At the r2SCAN+rVV10 level, the etch step (*Ge)Si(OH)3 + H2O(g) → *GeH + Si(OH)4(g) (H2O breaking the last Si-Ge back bond; once the site has reacted with 2 H2O) on Si0.5Ge0.5(100)(2×1) with two H per dimer (one on each atom) (scission of the 2.39 Å bond at the Si with starting bonds Si-O 1.63, 1.64, 1.64 Å and Si-Ge 2.39 Å, in-plane cell area 1.22 nm²) (remark: may include the relief of strain in an etched pit; one random arrangement of the alloy) shows a zero-point correction to the reaction energy (from the separated reactants to the separated products) of -0.01 eV. At the rev-vdW-DF2 level, loss of one H atom from adsorbed CH3NC(CH2)NCH3 to the surface, forming CH3NC(CH2)NCH2* and H*, on Si-terminated NiSi2(111) (remark: not checked against measurements) shows a reaction energy (each species adsorbed separately) of 0.35 eV. According to ωB97X-D3(BJ), the product complex of the gas-phase protolysis Ir(acac)(CO)2 + HCl → IrCl(CO)2 + Hacac (singlet; Hacac: acetylacetone (enol), acac: acetylacetonate) has an entropy at 298 K and 1 bar relative to the separated reactants of -125.5 J/(mol K) and a total Hirshfeld charge on the first reactant's atoms of 0.16 e. According to rev-vdW-DF2, the (201) face of PdAl (space group No. 198) (outer planes as cut: Pd/Al/Al/Al at depths of 0.0/0.2/0.5/0.9 Å) (remark: not checked against measurements) has a surface energy (at mid-range chemical potentials) of 1.9 J/m2, a surface energy (Al-poor limit) of 2.0 J/m2 and a surface energy (Al-rich limit) of 1.7 J/m2. At the r2SCAN-D4//ωB97X-D3(BJ) level, the gas-phase ion-pair formation e⁻ + InHEt2 → InEt2⁺ + H⁻ + e⁻ (remark: not checked against measurements) shows a thermochemical threshold energy at 0 K of 7.90 eV. According to HSE06 on r2SCAN+rVV10 geometries, antipolar orthorhombic (Pbca) Hf0.5Zr0.5O2 with La on 3.12% of the cation sites, Sc on 3.12% of the cation sites and compensating vacancies on 1.56% of the O sites (stress-free, one quasi-random Hf15Zr15LaScO63 cell) (remark: not checked against measurements) has a highest filled level relative to the polar Pca21 phase's (aligned at the anions) of -0.08 eV and a lowest empty level relative to the polar Pca21 phase's (aligned at the anions) of 0.25 eV. According to r2SCAN+rVV10, one Li atom on free-standing graphene with a divacancy whose 4 rim atoms each carry one H (where it lands) has a Bader charge of Li of 0.92 e and a shortest Li-C distance of 2.19 Å. At the DFT-PBEsol level, the band of the O-H stretch of weakly hydrogen-bonded OH bonded to Si (one mode per cell) at the reacting site after the step O-H* + SiMe3Cl → O-SiMe2Cl* + CH4 on a-SiO2 surface at a coverage of 4.1 OH/nm² (computational cell 1.5 nm² in area) (remark: such values missed their lab check in r2SCAN+rVV10; one small patch, and a learned potential made the glass; the product may have lower forms) shows a harmonic wavenumber of 3356 cm-1. At the HSE06 on r2SCAN geometries level, the intrinsic SF on (111) in GaAs (space group No. 216) (normal strain of −3% across the plane (negative = compressive), σ_⊥ held at the resulting value and its work included) shows a step in an electron's potential energy across the fault (going towards the cation face) of 0.004 eV. According to PBE0-D3(BJ)//ωB97X-D3(BJ), the gas-phase dissociative ionization e⁻ + TaF5(NMe3) → TaF4(NMe3) + F⁺ + 2 e⁻ (remark: not checked against measurements) has a thermochemical threshold energy at 0 K of 23.53 eV. According to r2SCAN+rVV10, wurtzite Al0.75Sc0.25N containing 16.7 at.% lanthanum relative to total cations (ε = +1% (biaxial), (0001) film, Al28Sc12La8N48 SQS supercell, collective wurtzite-to-wurtzite inversion via the layered-hexagonal geometry) (remark: this method missed its lab check; real films switch at far lower fields) has an intrinsic coercive field from the path's steepest slope (forward) of 23.6 MV/cm and an intrinsic coercive field from the path's steepest slope (backward) of 25.4 MV/cm. According to r2SCAN+rVV10, the reaction As (adatom) + P (top layer) → As (top layer) + P (adatom) (incorporation of an adatom) on bare InP(110) (simulation box cross-sectional area: 1.47 nm2) has a change in the cell's outward dipole (with As in the top layer, and the P atom that it displaced as an adatom nearby, from the slab with As as an adatom) of -0.04 e Å.